Simulation summary

[r2SCAN ΔSCF on r2SCAN+rVV10 geometries] bare Pt(111), surface Pt atom (bonded to H and 9 Pt, and to B of the adsorbate; 0.1 Å above the adsorbate-free surface's top heavy atom; one of 2 alike) beside reacted B2H6 (split into B2H3 (on Pt) and 3 × H (on Pt)), coverage 0.94 per nm² (remark: its lab check passed, but had no case like this; other products may be lower): Pt 4f7/2 BE (vs. EF, one-point calibration to experiment) = 71.59 eV, Pt 4f7/2 BE shift from the substrate signal = 0.52 eV, initial-state contribution to the Pt 4f7/2 core-level shift relative to the substrate peak = 0.03 eV, Pt 4f7/2 XPS shift due to final-state effects, measured from the substrate's own peak = 0.49 eV